First-principles data

## rhombohedral Al2Ti5C2N in R-3m
r²SCAN results
remark: metallic, and in good metals electrons carry most of the heat
bulk-to-shear modulus ratio: 1.26
longitudinal sound velocity: 8.95 km s⁻¹
transverse acoustic velocity: 5.56 km s⁻¹
average acoustic velocity: 6.13 km s⁻¹
Debye temperature θD: 779 K
minimum lattice thermal conductivity κ_min: 2.0 W/m-K

## monoclinic VSrN2 in P2_1/c
r²SCAN results
bulk-to-shear modulus ratio: 2.60
longitudinal sound velocity: 5.62 km s⁻¹
transverse acoustic velocity: 2.84 km s⁻¹
average acoustic velocity: 3.18 km s⁻¹
Debye temperature θD: 384 K
minimum lattice thermal conductivity κ_min: 1.0 W/m-K

## δ-Al3Pd2 in P-3m1
r²SCAN results
remark: metallic, and in good metals electrons carry most of the heat
bulk-to-shear modulus ratio: 1.91
longitudinal sound velocity: 6.26 km s⁻¹
transverse acoustic velocity: 3.47 km s⁻¹
average acoustic velocity: 3.87 km s⁻¹
Debye temperature θD: 458 K
minimum lattice thermal conductivity κ_min: 1.2 W/m-K

## Sc2Pd4CuSn in R-3m
r²SCAN results
remark: metallic, and in good metals electrons carry most of the heat
bulk-to-shear modulus ratio: 5.87
longitudinal sound velocity: 4.39 km s⁻¹
transverse acoustic velocity: 1.64 km s⁻¹
average acoustic velocity: 1.86 km s⁻¹
Debye temperature θD: 218 K
minimum lattice thermal conductivity κ_min: 0.66 W/m-K

## hexagonal InPdTb in P-62m
r²SCAN results
remark: metallic, and in good metals electrons carry most of the heat
bulk-to-shear modulus ratio: 3.32
longitudinal sound velocity: 3.72 km s⁻¹
transverse acoustic velocity: 1.73 km s⁻¹
average acoustic velocity: 1.95 km s⁻¹
Debye temperature θD: 207 K
minimum lattice thermal conductivity κ_min: 0.51 W/m-K

## rhombohedral HfSc3Ag3Se8 in R-3m
r²SCAN results
bulk-to-shear modulus ratio: 3.50
longitudinal sound velocity: 3.65 km s⁻¹
transverse acoustic velocity: 1.66 km s⁻¹
average acoustic velocity: 1.87 km s⁻¹
Debye temperature θD: 195 K
minimum lattice thermal conductivity κ_min: 0.48 W/m-K

## tetragonal FeMnSrC2 in I-4m2
r²SCAN results
remark: metallic, and in good metals electrons carry most of the heat
bulk-to-shear modulus ratio: 1.57
longitudinal sound velocity: 5.60 km s⁻¹
transverse acoustic velocity: 3.28 km s⁻¹
average acoustic velocity: 3.64 km s⁻¹
Debye temperature θD: 455 K
minimum lattice thermal conductivity κ_min: 1.2 W/m-K

## LaZrTaIr2 in I-4m2
r²SCAN results
remark: metallic, and in good metals electrons carry most of the heat
bulk-to-shear modulus ratio: 3.16
longitudinal sound velocity: 4.19 km s⁻¹
transverse acoustic velocity: 1.98 km s⁻¹
average acoustic velocity: 2.22 km s⁻¹
Debye temperature θD: 237 K
minimum lattice thermal conductivity κ_min: 0.58 W/m-K

## tetragonal Al4Pt3RhCa2 in P-4m2
r²SCAN results
remark: metallic, and in good metals electrons carry most of the heat
bulk-to-shear modulus ratio: 3.12
longitudinal sound velocity: 4.59 km s⁻¹
transverse acoustic velocity: 2.18 km s⁻¹
average acoustic velocity: 2.45 km s⁻¹
Debye temperature θD: 276 K
minimum lattice thermal conductivity κ_min: 0.71 W/m-K

## rhombohedral AuPt2Sr4 in R-3m
r²SCAN results
remark: metallic, and in good metals electrons carry most of the heat
bulk-to-shear modulus ratio: 2.43
longitudinal sound velocity: 2.91 km s⁻¹
transverse acoustic velocity: 1.50 km s⁻¹
average acoustic velocity: 1.68 km s⁻¹
Debye temperature θD: 163 K
minimum lattice thermal conductivity κ_min: 0.35 W/m-K

## ZnVP2O7 in P-1
r2SCAN+U results
bulk-to-shear modulus ratio: 2.18
longitudinal sound velocity: 7.25 km s⁻¹
transverse acoustic velocity: 3.87 km s⁻¹
average acoustic velocity: 4.32 km s⁻¹
Debye temperature θD: 577 K
minimum lattice thermal conductivity κ_min: 1.7 W/m-K

## tetragonal Pd2Rh4Zr2B in I4/mmm
r²SCAN results
remark: metallic, and in good metals electrons carry most of the heat
bulk-to-shear modulus ratio: 2.53
longitudinal sound velocity: 5.69 km s⁻¹
transverse acoustic velocity: 2.89 km s⁻¹
average acoustic velocity: 3.24 km s⁻¹
Debye temperature θD: 395 K
minimum lattice thermal conductivity κ_min: 1.1 W/m-K